Calculated properties

According to transition-state theory on rev-vdW-DF2//r2SCAN+rVV10, the etch step (*O)2SiF2 + FNO(g) → (*O)SiF3 + *ONO (FNO breaking the Si-O back bond) on α-quartz SiO2(0001) slab at a geminal hydroxyl coverage of 9.7 OH/nm² (1.44 nm² supercell) (remark: r2SCAN+rVV10 missed its lab check on barriers; a lower path may exist) has a log10 of the elementary-step rate per free surface site in s⁻¹ from the gas at p = 1 Torr and T = 25 °C of -11.6, a log10 of the elementary-step rate per free surface site in s⁻¹ from the gas at p = 1 Torr and T = 250 °C of -6.5, a log10 of the elementary-step rate per free surface site in s⁻¹ from the gas at p = 1 Torr and T = 600 °C of -3.6, a log10 of the elementary-step rate constant in s⁻¹ from the adsorbed state at T = 25 °C of -6.6, a log10 of the elementary-step rate constant in s⁻¹ from the adsorbed state at T = 250 °C of 0.9 and a log10 of the elementary-step rate constant in s⁻¹ from the adsorbed state at T = 600 °C of 4.8.

According to transition-state theory on HSE06-D3(BJ)//r2SCAN+rVV10, the etch step (*Si)SiH2F + HCl(g) → *SiH + SiH2ClF(g) (HCl breaking the last Si-Si back bond) on Si(111) whose top-layer Si atoms each carry one H (surface unit cell of 1.15 nm²) (remark: r2SCAN+rVV10 missed its lab check on barriers) has a log10 of the gas-surface reaction rate per open site in s⁻¹ at 1 Torr and 25 °C, gas phase as the initial state of -16.0, a log10 of the gas-surface reaction rate per open site in s⁻¹ at 1 Torr and 250 °C, gas phase as the initial state of -8.2, a log10 of the gas-surface reaction rate per open site in s⁻¹ at 1 Torr and 600 °C, gas phase as the initial state of -4.0, a log10 k_ads→TS (s⁻¹) at 25 °C, adsorbed state as reactant of -10.3 and a log10 k_ads→TS (s⁻¹) at 250 °C, adsorbed state as reactant of -1.1.